According to LC-ωPBE-D3(BJ)/SMD//B3LYP-D4, the Ti-O bond scission of Ti(OSiH3)2(OH)-OSiH3 by water in aqueous solution, as a cluster model of Ti silicate (hydrolysis pathway, in pure water, 3 extra water molecules treated explicitly) (remark: this method missed its lab check; the metal has fewer neighbors than in many solids, so may react far more easily than its film; the metal may hold too few waters; ωB97M-V's barriers on metals are below measured ones; forms with a further bridge, which can be much lower, were left out) has a Gibbs energy barrier at 25 °C (largest rise from the reactants or any minimum reached first) of 52.1 kJ/mol and a log10 of the Eyring rate per bond in s⁻¹ (25 °C, in pure water) of 3.7. According to r2SCAN on HSE06 geometries, the H_{i}–Si_{Hf} center in tetragonal Hf1 O4 Si1 in I41/amd, tetragonal (charge 0, spin 1/2, about C1 symmetry, nucleus: O with 1 H at 0.98 Å, 1 Si at 1.64 Å and 1 Hf at 2.28 Å, 2.87 Å from the atom with the most spin) (remark: this charge is never the stable one) has a quadrupole coupling eQVzz/h of ¹⁷O of -6.29 MHz and a net spin on the atom (in its Voronoi cell) of 0.027 electrons. At the PBEsol level, the band of the symmetric stretch of H bonded to Mo and Si (mixed with the antisymmetric stretch of H bonded to Mo and Si; 2 modes per cell) at the reacting site before the step SiH2Cl* → SiH2* + Cl* (earlier: SiH2Cl2 dissociates at its bond to Cl) on bare Mo(110) (1.1 nm² cell) (remark: such values missed their lab check in r2SCAN+rVV10) shows a harmonic wavenumber (intensity-weighted mean) of 1538 cm-1. According to HISS, Ru_{Ti} in tetragonal SrTiO3 in I4/mcm, tetragonal (total magnetization (μB): 2 for q = +2, 3 for q = +1) (remark: the carrier changes its orbital on the way; depends on the cell's size; may include a distortion of the host itself; such barriers missed their lab check, and real ones can be far lower) has a classical capture barrier from the configuration-coordinate curves (electron capture at charge +2) of 1.88 eV, a Marcus capture barrier (electron capture at charge +2) of 2.08 eV, a classical capture barrier from the configuration-coordinate curves (hole capture at charge +1) of 0.06 eV and a Marcus capture barrier (hole capture at charge +1) of 0.06 eV. At the HSE06 on r2SCAN geometries level, the recoil ejection of Si(NH2)2 from the surface of HF-modified (1.7 nm⁻²) reconstructed a-Si3N4 surface with NH2 and NH (whole Si(NH2)2 group kicked along the outward surface normal, 2 Si–N bonds to the surface, group's Si atom 1.98 Å below the topmost atom, 1.16 nm² cell, 0 K) (remark: not checked against measurements; a learned potential made the glass) shows a frozen-atom removal energy (to take neutral Si(NH2)2 far away with every atom frozen) of 8.78 eV. According to r2SCAN+rVV10, the etch step (*Ge)(*GeCl)(*Si)SiCl → (*Ge)(*Si)SiCl2 + *Ge (Cl moving from its neighbour; once the site has reacted with 1 Cl2) on clean, dimer-reconstructed Si0.5Ge0.5(100) with buckled dimers in a p(2×2) cell (in-plane cell area of 1.22 nm²) (remark: its k-points omit Γ, so the gap may be too wide; one random arrangement of the alloy) has a highest occupied level of the slab (before the step, relative to vacuum) of -5.67 eV and a lowest unoccupied level of the slab (before the step, relative to vacuum) of -5.00 eV. At the r2SCAN level, Si on Ga's site next to interstitial F in wurtzite GaN in P63mc (charge 0, Cs symmetry, local vibrational mode: the 7th highest of 10 found about its light atoms, shared by the defect's F and Si, in a phonon gap) (remark: further local modes may be missing) shows a share of the mode's kinetic energy (on an N 2.45 Å from the defect's F) of 0.02 and an angle of the motion from the c axis (for the defect's F) of 62 degrees. According to LAK on r2SCAN geometries, a Zn atom (neighbours O at 1.89, 1.91 and 1.92 Å; nearest metal Zn at 2.82 Å; 2.14 Å from the defect) at an O vacancy holding one H (charge 0; as H on metal; the missing O was bonded to 1 Ga and 3 Zn; nearest metals Zn at 1.7 Å, Zn at 2.0 Å, Zn at 2.1 Å, Ga at 2.2 Å and Zn at 3.3 Å) in amorphous ternary oxide containing gallium and zinc in a mole ratio of 1 to 2 (remark: not checked against measurements; a learned potential made the glass; the isotropic part lacks core polarization; this form is never the stable one in HSE06) has an isotropic ⁶⁷Zn hyperfine coupling of 57.3 MHz, a principal ⁶⁷Zn hyperfine value (smallest in size) of 47.4 MHz, a principal ⁶⁷Zn hyperfine value (middle in size) of 52.9 MHz and a principal ⁶⁷Zn hyperfine value (largest in size) of 71.4 MHz. According to HISS, hydrogen interstitial close to the amorphous Al2O3/amorphous Si3N4 interface (site in a-Al2O3 at 4.6 Å from interface no. 1, bound to 1 O in the +1 state and to 1 Al in the -1 state, Fermi energy at the a-Si3N4 valence band edge, vs. H2 molecules) (remark: one site in one model; not checked against measurements) has a formation energy (charge -1) of 1.99 eV. According to r2SCAN, the V_{Ga}–S_{O} center in β-Ga2O3 in C2/m, monoclinic (-3 charge state, at Ga(4O, d = 1.84–1.87 Å), Ga(4O, d = 1.84–1.87 Å), Ga(4O, d = 1.84–1.87 Å) and O(3Ga, d = 1.84–1.94 Å) sites) has a Bader charge of Ga (one atom 1.0 Å from the defect's centre) of 2.00 e, a Bader charge of O (mean over 3 atoms 1.6 Å from the defect's centre) of -1.32 e, a Bader charge of Ga (one atom 2.4 Å from the defect's centre) of 1.96 e, a Bader charge of O (one atom 2.5 Å from the defect's centre) of -1.29 e, a Bader charge of O (mean over 2 atoms 2.6 Å from the defect's centre) of -1.30 e and a Bader charge of O (one atom 2.8 Å from the defect's centre) of -1.33 e. According to r2SCAN-D4//ωB97X-D3(BJ), the gas-phase ligand exchange Ir(Me-amd)(CO)2 + AlCl3 → IrCl(CO)2 + Al(Me-amd)Cl2 (Me-amd: N,N'-dimethylacetamidinate) (remark: not checked against measurements) has a transition-state enthalpy at 298 K (relative to the separated reactants, singlet path, step 1 of 2) of -115.3 kJ/mol. At the HSE06 level, an O vacancy with added H near the interface of amorphous SiO2 on amorphous InGaZnO4 (3.1 Å into the amorphous InGaZnO4 from interface 2) (remark: one site in one model; the passivant doesn't stay bonded at the defect; its depth differs with its charge) shows a net spin moment (charge state +3) of 0.00 μB, a length of the H atom's shortest bond, to O (charge state +3) of 0.997 Å and an intrinsic atomic orbital (IAO) charge of the H atom (charge state +3) of 0.38 e. According to r2SCAN ΔSCF on r2SCAN+rVV10 geometries, a surface Ti atom (bonded to 5 O, and to Cl of the adsorbate; 0.7 Å below the adsorbate-free surface's top heavy atom) beside reacted SiH2Cl2 (split into ClH2Si (on O and Ti) and Cl (on Ti)) on pristine (101) facet of anatase TiO2 (surface coverage 0.86 nm⁻²) (remark: its lab check passed, but had no case like this; other products may be lower; less sure, as electrons probably drifted into a level that the hole pulls down; less sure for a transition metal in a compound) has a core-level Ti 2p3/2 binding-energy shift (relative to the substrate's own line) of 0.14 eV and a final-state (screening) part of the Ti 2p3/2 shift (relative to the substrate's own line) of -0.01 eV. According to ωB97M-V//ωB97X-D3(BJ), the gas-phase reaction Hf(CH3)2Cp2 + HOSiH2OSiH2OH → Hf(OSiH2OSiH2OH)(CH3)2Cp + CpH (path: direct proton transfer from the second OH; second reactant: a molecular model of a pair of neighbouring silanols; surface modeled: silica) has a Eckart tunneling factor at the highest transition state (100 °C) of 3.2, a Eckart tunneling factor at the highest transition state (200 °C) of 2, a Eckart tunneling factor at the highest transition state (300 °C) of 1.6 and a Eckart tunneling factor at the highest transition state (400 °C) of 1.4. At the ωB97X-D3(BJ) level, gaseous PtCpMe3⁻ (doublet, rearranged, anion of: (cyclopentadienyl)trimethylplatinum) shows a zero-point energy of 5.183 eV. According to rev-vdW-DF2, the band of the N-C stretch of CH3 bonded to N (mixed with the C-C stretch of CH3 bonded to C; one mode per cell) at the reacting site after the step (O)2Hf(NEtMe)2* + H2O → (O)2Hf(NEtMe)(OH)* + HNEtMe (earlier: Hf(NEtMe)4 binds at O-H and loses NEtMe as HNEtMe, then the grafted group loses NEtMe as HNEtMe to another O-H) on a-SiO2 surface at a coverage of 4.1 OH/nm² (simulation cell of 1.5 nm²) (remark: such values missed their lab check in r2SCAN+rVV10; one small patch, and a learned potential made the glass; the product may have lower forms) has a harmonic wavenumber of 976 cm-1. According to optB88-vdW//rev-vdW-DF2, Co(CO)4 adsorbed on Al/Co-terminated CoAl(110) precovered with 17.6 Co per nm² (0.91 nm² cell) (remark: the same calculation in rev-vdW-DF2 missed its lab check on clean surfaces; an adsorbed state may be short-lived; it may split as it lands) has an adsorption energy (negative if bound) of -4.15 eV. At the RPBE level, a single Pd adatom on Ni(100) (remark: the same calculation in r2SCAN+rVV10 missed its lab check on metal adatoms) shows an adsorption energy from the free atom (negative if bound) of -3.084 eV. According to r2SCAN on HSE06 geometries, the Ti_{Mg}–Al_{Mg} center in rocksalt MgO (charge 0, spin 3/2, about C2v symmetry, nucleus: Mg with 6 O at 2.09 to 2.33 Å, 2.95 Å from the atom with the most spin, mean of 2 alike) (remark: the isotropic part lacks core polarization) has an isotropic ²⁵Mg hyperfine coupling a of -2.40 MHz and an axial ²⁵Mg hyperfine coupling b (A∥ = a + 2b) of -0.26 MHz. According to r2SCAN+rVV10, the reaction O-HfCl3* + O → O-HfOCl2* + Cl (ligand's substitution by a radical; following O-H* + HfCl4 → O-HfCl3* + HCl; the grafted Hf is bonded to two O and one OH of the surface) on hydroxylated monoclinic HfO2(-111), with 2.3 terminal OH and 2.3 bridging OH per nm² (1.31 nm² cell) has a length of the new Hf-O bond in the product of 2.07 Å. At the ωB97M-V/SMD//B3LYP-D4 level, the Si–O cleavage reaction Si(CH3)(OH)2–OSi(OH)3 + HF + HCl in water (cluster model of low-k OSG) (reactants plus 3 explicit H2O, preformed etchant complex conc. 1 M, associative mechanism) (remark: this method missed its lab check) shows a Gibbs energy of the reactant complex relative to the separated reactants (25 °C) of 9.7 kJ/mol, a Gibbs energy of the first transition state relative to the separated reactants (Si-F forms and 2 H transfers, 25 °C) of 42.3 kJ/mol, a Gibbs energy of the first intermediate relative to the separated reactants (adduct, 25 °C) of 31.2 kJ/mol, a Gibbs energy of the second transition state relative to the separated reactants (H transfer, 25 °C) of 40.6 kJ/mol, a Gibbs energy of the second intermediate relative to the separated reactants (adduct, 25 °C) of 34.9 kJ/mol and a Gibbs energy of the product complex relative to the separated reactants (25 °C) of -2.6 kJ/mol. At the ωB97X-D3(BJ) level, the gas-phase protolysis Ga(CH3)3 + CH3C(O)OH → Ga(CH3C(O)O)(CH3)2 + CH4 shows an activation entropy at 298 K and 1 bar (from separated reactants, singlet path) of -177.7 J/(mol K) and a zero-point contribution to the activation enthalpy (from separated reactants, singlet path) of -3.8 kJ/mol. At the ωB97M-V/SMD//B3LYP-D4 level, Si-Si bond cleavage in Si(SiH3)(OH)2-SiH3 (a cluster model of silicon) by HF2⁻ in aqueous solution (explicit solvation by 6 further H2O, 1 mol dm⁻³ etchant, by an associative mechanism) (remark: this method missed its lab check) shows a Gibbs energy barrier at 25 °C (largest rise from the reactants or any minimum reached first) of 57.1 kJ/mol, a log10 of the Eyring rate per bond in s⁻¹ (25 °C, 1 mol/L of etchant) of 2.8 and a log10 of the second-order Eyring rate constant per bond in L mol⁻¹ s⁻¹ (25 °C, dilute limit) of 2.8. According to LDA, layered hexagonal (held flat) AlN with B on 16.7% of the cation sites and Lu on 16.7% of the cation sites (stress-free, one quasi-random Al32B8Lu8N48 cell) (remark: not checked against measurements) has an energy relative to the wurtzite phase of 217.5 meV per formula unit.